Calculations on CaCd2O6Te (space group R3) with AM05 yield a computed E_g of 1.66 eV.
Calculations on a (10-10) surface slab of PtSrZn (about 12 Å thick (on the ordered crystal's own axes), with Ba for the outermost Sr) with r²SCAN yield a computed E_g of 0.00 eV.
With r²SCAN+SOC, we obtain for the (001) surface of Au6AgIn3 (space group P21/m) (10.1 Å film) a computed E_g of 0.00 eV.
Calculations on N2Ta2TiZr5 (space group I4/mmm) with GGA-PBEsol yield a computed E_g of 0.00 eV.
Calculations on the CdPb4S5 (001) surface (space group I4/m) (8.8 Å film) with HSE yield a computed E_g of 1.84 eV.
Calculations on the Ta2Zr (10-10) surface (space group P63/mmc) (4.8 Å film) with r²SCAN yield a computed E_g of 0.00 eV.
With r²SCAN0, we obtain for Bi3LiO12Sr4 (space group Im-3m) a computed E_g of 3.10 eV.
With r²SCAN, we obtain for a (11-20) surface slab of AuFePt2 (about 8 Å thick) a computed E_g of 0.00 eV.
In experiments on bulk O2Ti (anatase, I41/amd), the band gap is 3.2 eV. Calculations on the ramsdellite O2Ti (100) surface (4.7 Å film) with HSE yield a computed E_g of 4.89 eV.
Calculations on the KO3Ru (10-11) surface (space group R-3m) (8.9 Å film) with HSE (remark: doubtful) yield a computed E_g of 0.60 eV.
Calculations on the Ge2Y3 (100) surface (space group P4/mbm) (7.5 Å film) with HISS yield a computed E_g of 0.00 eV.
Calculations on Mg2S3TeZn2 (space group Cm) with HSE yield a computed E_g of 2.20 eV.
With rMS-RPBEl, we obtain for AgAl (space group P4/mmm) a computed E_g of 0.00 eV.
With HSE, we obtain for a (100) surface slab of SiTaTi (about 11 Å thick (on the ordered crystal's own axes), with Zr for the outermost Ti) a computed E_g of 0.00 eV.
Calculations on the (110) surface of AuSnInSe3 (space group Cmcm) (11.5 Å film) with HISS+SOC yield a computed E_g of 1.15 eV.
With HSE, we obtain for the N6Y5Zr (010) surface (space group C2/m) (5.1 Å film) a computed E_g of 0.00 eV.
Calculations on the GaPt2SbTi2 (110) surface (space group I-42d) (10.7 Å film) with rev-vdW-DF2 yield a computed E_g of 0.00 eV.
Calculations on CaCdCs2I6 (space group P-3m1) with r²SCAN yield a computed E_g of 2.79 eV.
With HISS, we obtain for the (100) surface of Mn2Ga5 (space group P4/mbm) (4.3 Å film) a computed E_g of 0.00 eV.
With HSE, we obtain for Ge2LaNi (space group Cmcm) a computed E_g of 0.00 eV.
Calculations on AgAsFeO4 (space group I-4) with r²SCAN (remark: doubtful: the gap is so narrow that the bands may be crossed or inverted) yield a computed E_g of 0.07 eV.
Calculations on the GaLa4Zn3 (11-20) surface (space group R-3m) (13.1 Å film) with HSE yield a computed E_g of 0.00 eV.
With HSE, we obtain for Hg2MgSSeTe (space group Cm) a computed E_g of 0.62 eV.
Calculations on Co5Cu2 (space group R-3m) with PBEsol+DMFT yield a computed E_g of 0.00 eV.